PBE+D3(BJ) run on ScSb3Se3Te3 (R3m) (remark: doubtful) finished: electron effective mass = 0.14 m_e
PBEsol run on GeBi2Te4, 2D sheet (remark: doubtful) finished: ionization potential (IP) = 4.65 eV
PBE run on PdBi (P63/mmc, No. 194) finished: formation enthalpy = -0.31 eV per atom
mBJ run on NbInSr2N4 (C2/m, No. 12) finished: calculated bandgap = 1.03 eV
PBEsol run on Ga2Sc2YN5 (Immm, No. 71) finished: m_h* (harmonic average over directions) = 0.398 m_e
r2SCAN run on C49 HfSi2 (Cmcm) finished: formation enthalpy = -0.56 eV per atom
PBE run on ordered Ga0.5Al0.5N (P3m1, No. 156), under +3% shear between [0001] and [1-100] finished: mean nearest-neighbour distance = 1.924 angstrom, minimum distance from N to its nearest neighbors = 1.910 angstrom, distance from nitrogen to the furthest atom in its first coordination sphere = 1.988 angstrom
MACE-MPA-0 (machine-learned potential) run on Cd2C (Fm-3m, No. 225) finished: average volume per atom = 17.4 Å³ per atom
PBE run on ScLiN2Cl2 (P21/c, No. 14) finished: density of states within about 0.4 eV of the Fermi energy = 0.362 states/eV per atom
PET-OMat-S (machine-learned potential) run on WTiAs2 (Imm2, No. 44), +0.5% equibiaxial strain in (010) finished: average volume per atom = 16.7 Å³ per atom
MACE-MPA-0 (machine-learned potential) run on LuB3O6 (C2, No. 5) finished: average volume per atom = 12.6 Å³ per atom
PET-MAD-S 1.6 (machine-learned potential) run on alumotantite (TaAlO4), +1% biaxial strain in (001), no Poisson relaxation finished: E_strained − E_unstrained = 3.543 meV/atom, average in-plane stress (tensile positive) = 5.563 GPa
PBE run on Sb2GaP3 (P-6m2, No. 187) finished: calculated bandgap = 0.00 eV
PBE run on SnRuSr2O6 (I4/m, No. 87), uniaxial strain ε = +1.6% along [001] finished: density of states within about 0.2 eV of the Fermi energy = 0.517 states/eV per atom, DOS spin polarization near E_F = -99.89 %, highest spin magnetic moment among all atomic sites = 1.071 Bohr magnetons
PBEsol run on NiCu3 (Pm-3m), on the lattice of PtCu3 finished: average electron speed at the Fermi level = 3.871 10⁵ m/s, highest spin magnetic moment among all atomic sites = 0.000 Bohr magnetons
LDA run on CdY2P2Br2 (R3m, No. 160) finished: calculated bandgap = 0.25 eV